## the gas-phase dissociative electron attachment e⁻ + GeH2(AsH3) → GeH2⁻ + AsH3
r2SCAN-D4//ωB97X-D3(BJ) results
remark: not checked against measurements
E_th (thermochemical, 0 K): -0.48 eV

## gas-phase dissociative ionization e⁻ + Mo(iPrCp)H → Mo(iPrCp)⁺ (rearranged) + H + 2 e⁻
r2SCAN-D4//ωB97X-D3(BJ) results
remark: not checked against measurements; a ground state's spin is unsure
E_th (thermochemical, 0 K): 8.66 eV

## gas-phase electron-impact dissociative ionization e + SiCl3(NiPr2) → SiCl2(NiPr2)⁺ + Cl + 2e
B2GP-PLYP-D3(BJ)//ωB97X-D3(BJ) results
remark: not checked against measurements
E_th (thermochemical, 0 K): 11.00 eV

## gas-phase dissociative electron attachment e⁻ + Hf(OiPr)2 → Hf(OiPr) + OiPr⁻
r2SCAN-D4//ωB97X-D3(BJ) results
remark: not checked against measurements
E_th (thermochemical, 0 K): 3.26 eV

## dissociative electron capture by Zn(NH2)2 in the gas phase giving Zn(NH2) + NH2⁻
B2GP-PLYP-D3(BJ)//ωB97X-D3(BJ) results
remark: not checked against measurements
E_th (thermochemical, 0 K): 2.95 eV

## gas-phase dissociative electron attachment e⁻ + Mo(NtBu)(NMe2) → Mo(NMe2)⁻ + NtBu
B2GP-PLYP-D3(BJ)//ωB97X-D3(BJ) results
remark: not checked against measurements; spin-contaminated
E_th (thermochemical, 0 K): 4.56 eV

## gas-phase ion-pair formation e⁻ + AlH(vinyl) → Al(vinyl)⁺ + H⁻ + e⁻
B2GP-PLYP-D3(BJ)//ωB97X-D3(BJ) results
remark: not checked against measurements
E_th (thermochemical, 0 K): 9.16 eV

## gas-phase reaction e + AlF3(CO) → CO⁺ + AlF3 + 2e
ωB97M-V//ωB97X-D3(BJ) results
remark: not checked against measurements
E_th (thermochemical, 0 K): 14.79 eV